Calculated properties

According to WC, AuMgBa (space group P4/nmm, no. 129) (remark: doubtful: it relaxed to a cell whose proportions differ from the given one's by over 8%) has a volume of 28.7 Å³/atom.